{"formula": "MgHf₂Zr₃N₆", "sg": "C2/m", "xc": "r2SCAN", "ωp [eV]": 5.54, "RMS Fermi velocity [×10⁵ m/s]": 7.44, "resistivity–mean free path product (ρλ) [×10⁻¹⁶ Ω m²]": 12.6, "ħω_p,min [eV]": 4.68, "ħω_p (max) [eV]": 6.02, "figure of merit ρλ along the optimal transport axis [×10⁻¹⁶ Ω m²]": 11.0}
{"formula": "LaRhGa4Ge2", "sg": "P4/mmm", "xc": "r2SCAN", "ωp [eV]": 3.71, "RMS Fermi velocity [×10⁵ m/s]": 5.71, "resistivity–mean free path product (ρλ) [×10⁻¹⁶ Ω m²]": 22.2, "ħω_p,min [eV]": 3.54, "ħω_p (max) [eV]": 3.78, "figure of merit ρλ along the optimal transport axis [×10⁻¹⁶ Ω m²]": 22.2}
{"formula": "Tl₃MnCr₂S₆", "sg": "C2/m", "xc": "r2SCAN", "ωp [eV]": 1.61, "RMS Fermi velocity [×10⁵ m/s]": 2.75, "resistivity–mean free path product (ρλ) [×10⁻¹⁶ Ω m²]": 57.4, "ħω_p,min [eV]": 1.39, "ħω_p (max) [eV]": 1.94, "figure of merit ρλ along the optimal transport axis [×10⁻¹⁶ Ω m²]": 43.8}
{"formula": "BaYMg₆", "sg": "P6̄m2", "xc": "r2SCAN", "ωp [eV]": 3.06, "RMS Fermi velocity [×10⁵ m/s]": 3.60, "resistivity–mean free path product (ρλ) [×10⁻¹⁶ Ω m²]": 20.2, "ħω_p,min [eV]": 2.91, "ħω_p (max) [eV]": 3.13, "figure of merit ρλ along the optimal transport axis [×10⁻¹⁶ Ω m²]": 19.3}
{"formula": "La2PtSn", "sg": "Amm2", "xc": "r2SCAN", "ωp [eV]": 2.64, "RMS Fermi velocity [×10⁵ m/s]": 4.43, "resistivity–mean free path product (ρλ) [×10⁻¹⁶ Ω m²]": 34.0, "ħω_p,min [eV]": 1.50, "ħω_p (max) [eV]": 3.42, "figure of merit ρλ along the optimal transport axis [×10⁻¹⁶ Ω m²]": 21.9}
{"formula": "Sr2Zn2Bi3", "sg": "Cmcm", "xc": "r2SCAN+rVV10", "ωp [eV]": 3.75, "RMS Fermi velocity [×10⁵ m/s]": 9.71, "resistivity–mean free path product (ρλ) [×10⁻¹⁶ Ω m²]": 36.1, "ħω_p,min [eV]": 1.07, "ħω_p (max) [eV]": 5.08, "figure of merit ρλ along the optimal transport axis [×10⁻¹⁶ Ω m²]": 20.5}
{"formula": "C₂₆H₁₈Mn₄N₂₀O₁₀", "sg": "P1̄", "xc": "r2SCAN+rVV10", "ωp [eV]": 0.40, "RMS Fermi velocity [×10⁵ m/s]": 0.62, "resistivity–mean free path product (ρλ) [×10⁻¹⁶ Ω m²]": 318, "ħω_p,min [eV]": 0.04, "ħω_p (max) [eV]": 0.63, "figure of merit ρλ along the optimal transport axis [×10⁻¹⁶ Ω m²]": 149}
{"formula": "Mn8O13F3", "sg": "P1", "xc": "r2SCAN+U", "ωp [eV]": 0.49, "RMS Fermi velocity [×10⁵ m/s]": 1.33, "resistivity–mean free path product (ρλ) [×10⁻¹⁶ Ω m²]": 317, "ħω_p,min [eV]": 0.43, "ħω_p (max) [eV]": 0.55, "figure of merit ρλ along the optimal transport axis [×10⁻¹⁶ Ω m²]": 224}
{"formula": "InTaSe₂", "sg": "P6̄m2", "xc": "r2SCAN", "ωp [eV]": 3.40, "RMS Fermi velocity [×10⁵ m/s]": 4.53, "resistivity–mean free path product (ρλ) [×10⁻¹⁶ Ω m²]": 20.8, "ħω_p,min [eV]": 2.74, "ħω_p (max) [eV]": 3.69, "figure of merit ρλ along the optimal transport axis [×10⁻¹⁶ Ω m²]": 17.6}
{"formula": "MnIr₂Al₈", "sg": "Immm", "xc": "r2SCAN", "ωp [eV]": 2.74, "RMS Fermi velocity [×10⁵ m/s]": 5.64, "resistivity–mean free path product (ρλ) [×10⁻¹⁶ Ω m²]": 40.0, "ħω_p,min [eV]": 1.50, "ħω_p (max) [eV]": 4.11, "figure of merit ρλ along the optimal transport axis [×10⁻¹⁶ Ω m²]": 19.2}
{"formula": "Sr4Pd2Ga3", "sg": "C2/m", "xc": "r2SCAN", "ωp [eV]": 2.93, "RMS Fermi velocity [×10⁵ m/s]": 4.44, "resistivity–mean free path product (ρλ) [×10⁻¹⁶ Ω m²]": 28.3, "ħω_p,min [eV]": 2.30, "ħω_p (max) [eV]": 3.79, "figure of merit ρλ along the optimal transport axis [×10⁻¹⁶ Ω m²]": 19.1}
{"formula": "Mg6IrAu5", "sg": "Cmmm", "xc": "r2SCAN", "ωp [eV]": 6.73, "RMS Fermi velocity [×10⁵ m/s]": 9.72, "resistivity–mean free path product (ρλ) [×10⁻¹⁶ Ω m²]": 11.0, "ħω_p,min [eV]": 6.23, "ħω_p (max) [eV]": 7.01, "figure of merit ρλ along the optimal transport axis [×10⁻¹⁶ Ω m²]": 10.3}
{"formula": "Ti9ZnBi2", "sg": "P4/mmm", "xc": "r2SCAN", "ωp [eV]": 1.38, "RMS Fermi velocity [×10⁵ m/s]": 1.28, "resistivity–mean free path product (ρλ) [×10⁻¹⁶ Ω m²]": 35.8, "ħω_p,min [eV]": 1.17, "ħω_p (max) [eV]": 1.47, "figure of merit ρλ along the optimal transport axis [×10⁻¹⁶ Ω m²]": 32.1}
{"formula": "Ca₃PtIn₅", "sg": "P6̄2m", "xc": "r2SCAN", "ωp [eV]": 3.90, "RMS Fermi velocity [×10⁵ m/s]": 6.35, "resistivity–mean free path product (ρλ) [×10⁻¹⁶ Ω m²]": 21.6, "ħω_p,min [eV]": 2.86, "ħω_p (max) [eV]": 5.42, "figure of merit ρλ along the optimal transport axis [×10⁻¹⁶ Ω m²]": 11.6}
{"formula": "YPd₅Ge", "sg": "P4/mmm", "xc": "r2SCAN", "ωp [eV]": 3.89, "RMS Fermi velocity [×10⁵ m/s]": 8.29, "resistivity–mean free path product (ρλ) [×10⁻¹⁶ Ω m²]": 27.3, "ħω_p,min [eV]": 3.58, "ħω_p (max) [eV]": 4.04, "figure of merit ρλ along the optimal transport axis [×10⁻¹⁶ Ω m²]": 25.5}
{"formula": "Ca3AuIn2", "sg": "P4/mmm", "xc": "r2SCAN", "ωp [eV]": 5.78, "RMS Fermi velocity [×10⁵ m/s]": 7.90, "resistivity–mean free path product (ρλ) [×10⁻¹⁶ Ω m²]": 12.7, "ħω_p,min [eV]": 5.74, "ħω_p (max) [eV]": 5.80, "figure of merit ρλ along the optimal transport axis [×10⁻¹⁶ Ω m²]": 12.5}
{"formula": "Li3Zn2Sn4", "sg": "P63/mmc", "xc": "r2SCAN", "ωp [eV]": 3.26, "RMS Fermi velocity [×10⁵ m/s]": 6.65, "resistivity–mean free path product (ρλ) [×10⁻¹⁶ Ω m²]": 32.0, "ħω_p,min [eV]": 2.69, "ħω_p (max) [eV]": 3.51, "figure of merit ρλ along the optimal transport axis [×10⁻¹⁶ Ω m²]": 27.2}
{"formula": "Sc₃AgO", "sg": "Pm3̄m", "xc": "r2SCAN", "ωp [eV]": 1.80, "RMS Fermi velocity [×10⁵ m/s]": 1.70, "resistivity–mean free path product (ρλ) [×10⁻¹⁶ Ω m²]": 29.9}
{"formula": "La2Pt4Zn3Ge", "sg": "P-4m2", "xc": "r2SCAN", "ωp [eV]": 4.14, "RMS Fermi velocity [×10⁵ m/s]": 5.07, "resistivity–mean free path product (ρλ) [×10⁻¹⁶ Ω m²]": 15.7, "ħω_p,min [eV]": 2.54, "ħω_p (max) [eV]": 4.74, "figure of merit ρλ along the optimal transport axis [×10⁻¹⁶ Ω m²]": 12.5}
{"formula": "AgPd₅Se₈", "sg": "F4̄3m", "xc": "r2SCAN", "ωp [eV]": 2.50, "RMS Fermi velocity [×10⁵ m/s]": 3.43, "resistivity–mean free path product (ρλ) [×10⁻¹⁶ Ω m²]": 29.3}
{"formula": "La₂AgZn₃", "sg": "Fmmm", "xc": "r2SCAN", "ωp [eV]": 3.54, "RMS Fermi velocity [×10⁵ m/s]": 3.80, "resistivity–mean free path product (ρλ) [×10⁻¹⁶ Ω m²]": 16.5, "ħω_p,min [eV]": 3.43, "ħω_p (max) [eV]": 3.65, "figure of merit ρλ along the optimal transport axis [×10⁻¹⁶ Ω m²]": 14.2}
{"formula": "Ti₂PTe₂", "sg": "R3̄m", "xc": "r2SCAN+rVV10", "ωp [eV]": 3.23, "RMS Fermi velocity [×10⁵ m/s]": 4.81, "resistivity–mean free path product (ρλ) [×10⁻¹⁶ Ω m²]": 23.2, "ħω_p,min [eV]": 1.62, "ħω_p (max) [eV]": 3.78, "figure of merit ρλ along the optimal transport axis [×10⁻¹⁶ Ω m²]": 16.9}
{"formula": "Y₆PSe₃S₂", "sg": "C2/m", "xc": "r2SCAN", "ωp [eV]": 3.74, "RMS Fermi velocity [×10⁵ m/s]": 5.69, "resistivity–mean free path product (ρλ) [×10⁻¹⁶ Ω m²]": 21.3, "ħω_p,min [eV]": 2.86, "ħω_p (max) [eV]": 4.12, "figure of merit ρλ along the optimal transport axis [×10⁻¹⁶ Ω m²]": 17.8}
{"formula": "CaLaRh₄Ge₄", "sg": "P4/mmm", "xc": "r2SCAN", "ωp [eV]": 3.80, "RMS Fermi velocity [×10⁵ m/s]": 4.73, "resistivity–mean free path product (ρλ) [×10⁻¹⁶ Ω m²]": 17.5, "ħω_p,min [eV]": 3.28, "ħω_p (max) [eV]": 4.68, "figure of merit ρλ along the optimal transport axis [×10⁻¹⁶ Ω m²]": 12.6}